First-principles data

formula & space group & case & method & remark & ΔH$_{f}$ [eV atom⁻¹] \\
\hline
BiSbS$_{3}$ & C2/m & - & PET-OMAD-S (machine-learned potential) & doubtful: it includes the strain energy of another functional's geometry & -0.27 \\
Y$_{2}$ScAlN$_{4}$ & R3m & - & MACE-MPA-0 (machine-learned potential) & - & -1.52 \\
HfZrSi2O8 & C222 & - & SevenNet-0 (machine-learned potential) & - & -2.85 \\
ordered MoSe$_{0.75}$Te$_{1.25}$ & Pm & - & r2SCAN+D3(BJ) & - & -0.40 \\
Zn$_{2}$PI & P3m1 & - & PET-OMAD-S (machine-learned potential) & - & -0.31 \\
β-WP$_{2}$ & - & - & AM05 & doubtful: it includes the strain energy of another functional's geometry & -0.48 \\
NaCuCl$_{2}$ & P3m1 & - & r2SCAN+D3(BJ) & - & -1.24 \\
Ti$_{8}$V$_{2}$C$_{3}$N$_{3}$ & P3m1 & - & DFT-PBE & - & -0.97 \\
BiSbTe3 & R3m & - & SevenNet-0+D3(BJ) (machine-learned potential) & - & -0.20 \\
In2BrI & C2/m & - & PET-OMat-S (machine-learned potential) & - & -0.69 \\
ordered Ta$_{0.6}$Nb$_{0.4}$ & C2/m & - & DFT-PBE & doubtful: it includes the strain energy of another functional's geometry & 0.04 \\
ordered MoSe$_{0.5}$Te$_{1.5}$ & Pm & nanosheet, 1 ML & DFT (LDA) & doubtful: it includes the strain energy of another functional's geometry & -0.27 \\
Ta$_{4}$Nb$_{2}$CN$_{2}$ & P1 & - & RPBE & doubtful: it includes the strain energy of another functional's geometry & -0.75 \\
α-cristobalite-like CO$_{2}$ & - & - & DFT-r2SCAN & - & -0.91 \\
NaLiSr$_{6}$Ir$_{2}$O$_{12}$ & R32 & - & MACE-MPA-0 (machine-learned potential) & - & -2.25 \\
Ta$_{3}$Nb$_{3}$As$_{5}$P & Cm & - & LAK & doubtful: it includes the strain energy of another functional's geometry & -0.67 \\